First-principles data

We ran r²SCAN on a Ga atom (bonded to 5 O at 1.85 to 2.28 Å) in amorphous In-Ga-Zn oxide (In:Ga:Zn = 2:1:1) (defect-free, quenched sample 4) (remark: such values missed their lab check; a learned potential made the glass) and found that its ⁷¹Ga C_Q is 24.0 MHz and its η (EFG) is 0.41.

We ran r2SCAN ΔSCF on r2SCAN+rVV10 geometries on a Ta atom (bonded to 5 F, and to Ru of the surface) of intact adsorbed TaF5 on bare Ru(0001) (coverage 0.99 per nm²) (remark: not checked against measurements; less sure for a transition metal in a compound) and found that its work-function-corrected Ta 4f7/2 binding energy shift vs. Ta with 5 bonded F neighbours in TaF5 vapour (Φ of the adsorbate-free surface added) is -5.17 eV, its Ta 4f7/2 binding-energy shift excluding final-state relaxation, with the pre-adsorption surface work function added (reference: Ta bonded to 5 F in gas-phase TaF5) is -1.08 eV and its screening contribution to the Ta 4f7/2 binding energy shift with respect to Ta bound to 5 F in gaseous TaF5, with the work function of the adsorbate-free surface added is -4.09 eV.

When SiH⁺ formation from gas-phase SiHCl (e⁻ + SiHCl → SiH⁺ + Cl + 2e⁻) is calculated with B2GP-PLYP-D3(BJ)//ωB97X-D3(BJ) (remark: not checked against measurements), the thermochemical threshold at 0 K is 12.22 eV.

When hydroxylated β-Ga2O3(010), with 5.8 terminal OH and 5.8 bridging OH per nm², after replacing 8.7 OH per nm² by Br (1.37 nm² cell) is calculated with r2SCAN+rVV10 (remark: a rebuilt layer, which a real surface needn't reach), the total number of ruptured back bonds in the cell is 3.

We ran r2SCAN with semicore states on an O atom (bonded to 1 Ga and 3 Zn at 1.91 to 2.11 Å) in amorphous phase of In-Ga-Zn-O with 1:3:6 cation stoichiometry (no defects, quench #4) (remark: such values missed their lab check; a learned potential made the glass) and found that its ¹⁷O quadrupolar coupling constant C_Q is -2.78 MHz.

We ran LDA on Y- and F-doped o-HfO2 (Pca2₁), Y on 6.25% of cation sites and F on 3.12% of anion sites (mechanically free, single Hf30Y2O62F2 SQS, monodomain, long axis as 1, polarization as 3, sign of P taken from the fluorite reference) (remark: not checked against measurements) and found that its d33 is -2.5 pm/V, its d31 is -1.4 pm/V, its d32 is -1.8 pm/V, its d15 is -1.7 pm/V, its d24 is 7.4 pm/V and its thin-film piezoelectric coefficient d33,f along c, substrate-clamped is -3.62 pm/V.

We ran rev-vdW-DF2 on an ordered monolayer of the silanetriol C12H12O3Si (O-H* + R-Si(OH)3 → O-Si(OH)2R* + H2O, R = biphenyl-4-yl) on hydroxylated α-Al2O3(0001), with 15.3 bridging OH per nm² (3.41 molecules per nm², 2 per cell) (remark: not checked against measurements; the silanes aren't cross-linked) and found that its reaction energy per molecule relative to the uncoated surface and gas-phase molecules (negative = favorable) is -0.78 eV and its grafting energy per unit area from the vapour onto the ungrafted surface (negative = favourable) is -2.7 eV/nm².

We ran ωB97M-V//r2SCAN+rVV10 on the reaction SiMe3(NMe2) → SiMe3* + NMe2* (dissociative adsorption) on bare α-quartz SiO2(0001), closed by siloxane bridges (1.44 nm² slab cell) (remark: not checked against measurements) and found that its reactant adsorption energy (negative if bound) is -0.57 eV.